{"compound": "LiScNiSi", "space_group": "F-43m, #216", "method": "DFT-HSE06", "calculated E_g (direct) [eV]": 1.352, "G_H [GPa]": 83.29, "Young's modulus E in the Hill approximation [GPa]": 202.3, "elastic stiffness coefficient c11 [GPa]": 203.5, "elastic stiffness coefficient c12 [GPa]": 75.37, "elastic stiffness coefficient c44 [GPa]": 99.27}
{"compound": "LaYCu2Ni2", "space_group": "P-3m1, #164", "method": "PET-OMat-S (machine-learned potential)", "average volume per atom [A^3/atom]": 18.8}
{"compound": "AgBr3", "space_group": "R-3m, #166", "method": "B3LYP", "calculated bandgap energy [eV]": 1.54}
{"compound": "Mn4GaC2As", "space_group": "P-6m2, #187", "system": "spin-unpolarized", "method": "TM", "remark": "doubtful: the cell isn't fully relaxed", "average volume per atom [A^3/atom]": 10.7}
{"compound": "ordered PbS0.25Se0.75", "space_group": "P4/mmm, #123", "method": "DFT (LDA)", "remark": "doubtful: it includes the strain energy of another functional's geometry", "formation energy per atom [eV/atom]": -0.53}
{"compound": "Zn2In2GaGe", "space_group": "P1", "method": "PET-MAD-S 1.6 (machine-learned potential)", "remark": "doubtful", "average volume per atom [A^3/atom]": 20.1}
{"compound": "NpFe2", "space_group": "Fd-3m, #227", "method": "DFT-r2SCAN", "remark": "doubtful: the run may have ended in a false, metastable or unconverged electronic or spin state", "formation energy per atom [eV/atom]": 0.27}
{"compound": "Hf3TiSe5Te3", "space_group": "P3m1, #156", "system": "+0.8% [1-100] uniaxial strain", "method": "TASK", "remark": "doubtful", "DOS within ~0.4 eV of E_F [states/eV per atom]": 0.225}
{"compound": "hexalithium uranate", "space_group": "R-3m, #166", "system": "(0001) plane strained biaxially by +1%", "method": "r2SCAN+D4", "remark": "without LO-TO splitting", "ω_max(Γ) [1/cm]": 716}
{"compound": "GeSn3S7Se", "space_group": "R3m", "method": "DFT-r2SCAN", "remark": "doubtful", "hole effective mass (harmonic mean over directions) [mₑ]": 0.823}
{"compound": "Cu2HgSiSeTe3", "space_group": "P1, #1", "method": "PET-MAD-S 1.6 (machine-learned potential)", "energy relative to the Cm ordering with 67% unlike pairs [meV/atom]": 21.27}
{"compound": "C38H22", "space_group": "P21/c", "system": "at 2 GPa", "method": "HSE06+D3", "maximum distance from C to its first-shell neighbors [Å]": 1.424, "dilatation ΔV/V [%]": -12.19}
{"compound": "Zr2GeC MAX phase", "space_group": "P63/mmc, #194", "method": "DFT-r2SCAN", "formation energy per atom [eV/atom]": -0.94}
{"compound": "Tl2SbBi", "space_group": "P-4m2, #115", "method": "DFT (LDA)", "calculated bandgap energy [eV]": 0.00}
{"compound": "Ba3Ga2Ge2", "space_group": "Immm, #71", "system": "cell parameters taken from Ba3Al2Ge2", "method": "PET-MAD-S 1.6 (machine-learned potential)", "B_0 [GPa]": 33}
{"compound": "Ru5Ni3", "space_group": "Im-3m, #229", "method": "DFT-r2SCAN", "DOS within ~0.2 eV of E_F [states/eV per atom]": 1.071, "spin polarization near the Fermi level [%]": 15.18, "maximum atom-resolved spin moment [μ_B]": 1.251}
{"compound": "NbCo2Cu3Al2", "space_group": "P3m1, #156", "method": "DFT-PBEsol", "DOS within ~0.2 eV of E_F [states/eV per atom]": 0.703}
{"compound": "Mg3La2LuN3O3", "space_group": "C2/m, #12", "method": "DFT-PBEsol", "formation energy per atom [eV/atom]": -1.96}
{"compound": "VGaGe", "space_group": "P3112", "method": "DFT-PBEsol", "DOS within ~0.2 eV of E_F [states/eV per atom]": 0.593}
{"compound": "Mg2PbCl6", "space_group": "P-31m, #162", "system": "(0001) plane strained biaxially by -1.5%", "method": "PET-OMAD-S (machine-learned potential)", "average volume per atom [A^3/atom]": 24.4}
{"compound": "Cd5HgO6", "space_group": "C2/m, #12", "method": "optB88-vdW", "DOS within ~0.4 eV of E_F [states/eV per atom]": 0.299}
{"compound": "Mn8C", "space_group": "Fm-3m, #225", "method": "DFT-PBEsol", "remark": "doubtful", "lowest zone-center optical phonon frequency (negative if imaginary) [1/cm]": 105.9}
{"compound": "Fe4IrPdGe2", "space_group": "P-4m2, #115", "method": "rev-vdW-DF2", "magnetization M [Bohr magnetons per atom]": 1.14}
{"compound": "karelianite (divanadium trioxide)", "experimental value": "ordered moment 1.2 μB (for V)", "method": "SCAN+rVV10", "DOS within ~0.2 eV of E_F [states/eV per atom]": 0.420, "spin polarization near the Fermi level [%]": 100, "maximum atom-resolved spin moment [μ_B]": 1.889}